First-principles data

[r2SCAN+rVV10] pristine C54 TiSi2(001), Si atom (bonded to H, and to 2 Si and 2 Ti of the surface) of intact adsorbed Si2H6, coverage 0.64 per nm² (remark: the thin slab distorts; the surface is metastable, as it has a lower form; partly dissociated, with a bond stretched by over 18%; at best metastable, as a reacted form is lower): bond length Si-H = 1.49 Å, shortest bond length Si-Si (to the surface) = 2.36 Å, longest bond length Si-Si (to the surface) = 2.39 Å, shortest bond length Si-Ti (to the surface) = 2.90 Å, longest bond length Si-Ti (to the surface) = 2.92 Å, height above the adsorbate-free surface's top heavy atom = 1.8 Å